Calculated properties

quartz (SiO2) (P3_221), germanium-oxygen pair (Ge_Si–O_i), charge -1, spin 1/2, about C1 symmetry, nucleus: O with 1 Si at 1.70 Å and 1 Ge at 1.91 Å, part of the defect and with the most spin
functional: DD-PBE0 on HSE06 geometries
isotropic ¹⁷O hyperfine coupling a: -12.9 MHz
axial ¹⁷O hyperfine coupling b (A∥ = a + 2b): -96.0 MHz
quadrupole coupling eQVzz/h of ¹⁷O: -8.39 MHz
net spin on the atom (in its Voronoi cell): 0.564 electrons

monoclinic HfO2, hafnium-site cobalt (Co_Hf), charge -1, spin 2, about C1 symmetry, nucleus: O with 3 Hf at 2.12 to 2.22 Å and 1 Co at 2.17 Å, 2.17 Å from the atom with the most spin
functional: DD-PBE0 on HSE06 geometries
isotropic ¹⁷O hyperfine coupling a: -9.83 MHz
axial ¹⁷O hyperfine coupling b (A∥ = a + 2b): -3.75 MHz
quadrupole coupling eQVzz/h of ¹⁷O: -1.33 MHz
net spin on the atom (in its Voronoi cell): 0.087 electrons